{"compound": "tetragonal FeNiN", "space_group": "P4/mmm", "method": "DFT (PBE)", "average DOS within approximately ±0.2 eV of the Fermi level [states/eV per atom]": 0.743, "Fermi-surface average of vF [10⁵ m/s]": 2.663, "spin polarization P close to the Fermi level [%]": -12.26, "maximum atom-resolved spin moment [μB]": 2.253}
{"compound": "tetragonal Ca₂TiNbO₆", "space_group": "P4/mmm", "method": "SevenNet-l3i5 (machine-learned potential)", "frequency of the lowest Γ-point optical mode (negative values denote imaginary frequencies) [1/cm]": -92.91}
{"compound": "LiInB2C2", "space_group": "P-3m1", "method": "DFT (PBEsol)", "volume [Å³/atom]": 10}
{"compound": "trigonal Mg₄Se₃Te", "space_group": "P3m1", "method": "GLLB-SC", "average electron effective mass [m_e]": 0.24}